Simulation summary

Compound & Symmetry & Functional & Density of states at the Fermi energy [per eV per atom] \\
\hline
Ce$_3$Si$_2$ & P4/mbm & r²SCAN & 1.16 \\